First-principles data

compound & system & theory & shortest distance from the molecule's C to an inhibitor's H [Å] & height of the precursor's Ru above the undisturbed layer's top heavy atom [Å] & net Bader charge of the adsorbed molecule [e] \\
\hline
bare TiN(100) slab & bis(cyclopentadienyl)ruthenium adsorbed on a full inhibitor layer of butylphosphonic acid (bound by BuPO3H2 → PC4H10O3* + ½ H2; 5.6 per nm²), less one molecule per cell,, cell footprint 1.78 nm² & r2SCAN+rVV10 & 2.57 & 1.8 & 0.01 \\
clean Mo(110) surface & tricarbonyl(trimethylenemethane)ruthenium adsorbed on a full inhibitor layer of butanal (bound by butanal → C4H7O* + ½ H2; 5.9 per nm²), cell footprint 1.54 nm² & r2SCAN+rVV10 & 2.85 & 2.2 & -0.02 \\
clean Ru(0001) surface & (1-ethyl-1,4-cyclohexadiene)(ethylbenzene)ruthenium adsorbed on a full inhibitor layer of (dimethylamino)trimethylsilane (bound by SiMe3(NMe2) → SiC5H14N* + ½ H2; 1.9 per nm²), cell footprint 1.57 nm² & r2SCAN+rVV10 & 2.57 & 2.7 & 0.00 \\